Simulation summary

DFT-r2SCAN run on CaYZn4 (Immm), (100) surface, 8.8 Å film finished: surface energy = 1.21 J/m²
r²SCAN+SOC run on RhSb2 (P21/c), (001) surface, 6.0 Å film (remark: doubtful: it includes the strain energy of another functional's geometry) finished: surface energy = 0.72 J/m²
DFT-HSE06 run on SrCuBiSe3 (P21/m), (010) surface, 4.1 Å film finished: surface energy = 0.36 J/m²
HSE12 run on (001)-oriented Sn3Sb2As surface (No. 139), 17.9 Å slab (remark: doubtful: it includes the strain energy of another functional's geometry) finished: surface energy = 0.27 J/m²
DFT-HSE06 run on NaAcTe2 (R-3m), (11-20) surface, 9.4 Å film finished: surface energy = 0.53 J/m²
DFT-PBEsol run on In2Ga2AlAs5 (I-4m2), (100) surface, 6.2 Å film finished: surface energy = 0.69 J/m²
DFT-r2SCAN run on Ca2CdSbBi (Cmc21), (100) surface, 9.3 Å film finished: surface energy = 0.78 J/m²
DFT-r2SCAN run on (11-20)-oriented CoNiCu2 surface (No. 187), 7.4 Å slab finished: surface energy = 2.17 J/m²
MACE-MPA-0 (machine-learned potential) run on (100)-oriented SrAuBi2 surface (No. 129), 9.5 Å slab finished: surface energy = 0.37 J/m²
SevenNet-0 (machine-learned potential) run on (11-20)-oriented Pb3Se2Te surface (No. 164), 4.4 Å slab finished: surface energy = 0.15 J/m²
DFT (LDA) run on (100)-oriented AgAl surface (No. 123), 12.8 Å slab (remark: doubtful: it includes the strain energy of another functional's geometry) finished: surface energy = 1.18 J/m²
WC run on (100)-oriented Pb5Se2Te3 surface (No. 71), 6.7 Å slab (remark: doubtful: it includes the strain energy of another functional's geometry) finished: surface energy = 0.53 J/m²
HISS+SOC run on (010)-oriented CaZnTeO5 surface (No. 15), 9.2 Å slab (remark: doubtful: it includes the strain energy of another functional's geometry) finished: surface energy = 1.85 J/m²
DFT-HSE06 run on (100)-oriented YZn2Ga2 surface (No. 129), 6.1 Å slab (remark: doubtful: it includes the strain energy of another functional's geometry) finished: surface energy = 1.20 J/m²
DFT-PBEsol run on (010)-oriented Ag2HgSiSeTe3 surface (No. 8), 13.1 Å slab finished: surface energy = 0.35 J/m²
HISS run on CoPt5 (P-62m), (10-10) surface, 16.4 Å film (remark: doubtful: it includes the strain energy of another functional's geometry) finished: surface energy = 1.15 J/m²
SevenNet-l3i5+D3(BJ) (machine-learned potential) run on (100)-oriented MgZnO2 surface (No. 115), 8.1 Å slab finished: surface energy = 1.41 J/m²
WC run on Pt5Cu (C2/m), (110) surface, 8.0 Å film (remark: doubtful: it includes the strain energy of another functional's geometry) finished: surface energy = 2.36 J/m²
DFT-r2SCAN run on (110)-oriented Y8Al surface (No. 139), 14.8 Å slab (remark: doubtful: it includes the strain energy of another functional's geometry) finished: surface energy = 1.05 J/m²
MACE-MPA-0 (machine-learned potential) run on CrB-type YSi (Cmcm), (001) surface, 5.7 Å film finished: surface energy = 1.29 J/m²
PBEsol+SOC run on (0001)-oriented EuCd2Sb2 surface (No. 164), 14.9 Å slab finished: surface energy = 0.43 J/m²
DFT-r2SCAN run on (100)-oriented BaIrCu surface (No. 12), 15.9 Å slab finished: surface energy = 0.61 J/m²
DFT-PBEsol run on (110)-oriented CuPtSb surface (No. 216), 10.7 Å slab finished: surface energy = 1.02 J/m²
MACE-MPA-0 (machine-learned potential) run on (311)-oriented Pt surface, 7.1 Å slab finished: surface energy = 1.91 J/m²; vs measured: Pt (Fm-3m): mean surface energy = 2.28 J/m² (at the melting point)